1. Ca2AsPS6 (R3), -1% biaxial strain in the (0001) plane: r2SCAN+D3(BJ) volume 24 Å³ per atom
2. rock-salt hafnium carbide (Fm-3m, No. 225): GGA-PBEsol density of states within about 0.4 eV of the Fermi level 0.145 states/eV per atom
3. monoclinic GaIn2AsPSb (Cm, No. 8), +2.25% shear strain between [100] and [010]: r²SCAN mean distance to the nearest neighbour 2.505 Å, shortest distance from As to its first shell of neighbours 2.513 Å, longest distance from As to its first shell of neighbours 2.651 Å
4. 1T-hafnium diselenide (P-3m1, No. 164), -1.6% uniaxial strain along [1-100]: LDA (remark: without LO-TO splitting) highest zone-center phonon 223 cm⁻¹
5. orthorhombic iodine pentafluoride (Cmc2_1, No. 36): GW (G0W0 from r2SCAN) calculated smallest direct gap 8.651 eV
6. monoclinic TaLaMg2O6 (C2/m, No. 12): HSE calculated band gap 4.6 eV
7. TaCu3 (P4/mmm): GGA-PBEsol resistivity from phonons at 300 K (in the basal plane) 13.85 μΩ cm, resistivity from phonons at 300 K (along c) 36.27 μΩ cm, electron-phonon coupling constant λ 0.557, electrons' mean free path at 300 K 5.081 nm
8. trigonal CrNaCsCl6 (P312, No. 149), on the lattice of CsNaMoCl6: HSE (remark: doubtful: the run may have ended in a false, metastable or unconverged electronic or spin state) density of states within about 0.2 eV of the Fermi level 0.569 states/eV per atom, spin polarisation near the Fermi level 99.67 %
9. tetragonal TiSi3C4 (P-4m2, No. 115): GGA-PBEsol hole mass (harmonic mean over directions) 0.655 m_e, shear modulus (Hill average) 94.49 GPa, Young's modulus (Hill average) 245.7 GPa, elastic constant C11 430.3 GPa, elastic constant C12 43.21 GPa
10. CsIn2ClBr2 (I4/mmm): evGW@r2SCAN calculated band gap 3.8 eV
11. tetragonal ordered In0.8Al0.2P0.2As0.8 (I-4m2, No. 119): GGA-PBEsol shear modulus (Hill average) 29.70 GPa, Young's modulus (Hill average) 76.56 GPa, elastic constant C11 107.0 GPa, elastic constant C12 27.93 GPa, elastic constant C13 47.29 GPa
12. TiCd2 (P6/mmm): HSE density of states within about 0.2 eV of the Fermi level 0.776 states/eV per atom, spin polarisation near the Fermi level 50.03 %, elastic constant C11 -1269 GPa, elastic constant C12 1491 GPa, elastic constant C13 24.16 GPa, elastic constant C33 159.9 GPa